| formula | symmetry | theory | result |
|---|---|---|---|
| monoclinic Li2Ni3TeO8 | No. 12 | HSE06 | computed smallest direct band-gap energy Eg,dir 2.07 eV; computed energy gap including spin-orbit interaction 1.79 eV |
| hexagonal La2HTe2F | No. 187 | r²SCAN | computed smallest direct band-gap energy Eg,dir 2.00 eV; computed energy gap including spin-orbit interaction 1.60 eV |
| orthorhombic FeAm3O6 | No. 36 | r2SCAN+U | computed smallest direct band-gap energy Eg,dir 0.27 eV; computed energy gap including spin-orbit interaction 0.00 eV |
| trigonal ZrTi3S6 | No. 163 | HSE06 | computed smallest direct band-gap energy Eg,dir 0.17 eV |